First-principles data

Within vdW-DF3-opt1, the (1 1 0) face of tetragonal PtIr4V5 (#123) (7.7 Å slab) is found to have an E_vac − EF of 5.0 eV.

Within v2-sregTM, a (001)-cut slab of AgHf (thickness ~13 Å, Ti replacing the outermost Hf atoms) is found to have an E_vac − EF of 4.0 eV.

The (0 0 1) face of orthorhombic WNbB (#63) (4.7 Å slab) was studied in r²SCAN, where its E_vac − EF equals 3.9 eV.

The (1 0 0) face of orthorhombic Au2K2Cs (#36) (10.3 Å slab) was studied in HSE, where its E_vac − EF equals 2.1 eV.

The (1 1 0) face of tetragonal Al2Co3Ti (#123) (8.2 Å slab) was studied in GGA-PBEsol, where its E_vac − EF equals 4.7 eV.

Within HISS, the (0 1 0) face of monoclinic GaMg2Ba2 (#15) (11.1 Å slab) is found to have an E_vac − EF of 3.0 eV.

The (100) surface of MoB (I41/amd) (4.7 Å film) was studied in GGA-PBEsol, where its E_vac − EF equals 4.3 eV.

Within r²SCAN+SOC, the (1 1 0) face of tetragonal CdZr (#129) (8.7 Å slab) is found to have an E_vac − EF of 3.7 eV.